Na2TlNbO4 [I-42m] by HSE06 -> theoretical lowest direct band-gap energy E_dir 4.753 eV
CrSb3Se4S4 [C2/m] by LDA (remark: doubtful: it includes the strain energy of another functional's geometry) -> E_form -0.30 eV atom⁻¹
LiBa2Sr2B3N6 [Fmmm] by PBEsol -> E_form -1.13 eV atom⁻¹
RhSbS3, nickel atom occupying a rhodium lattice site in a sheet, 1 in 8 by HISS -> theoretical largest eigenvalue gap in the neighborhood of the Fermi level 1.131 eV, largest local spin magnetic moment μ_spin 1.596 Bohr magnetons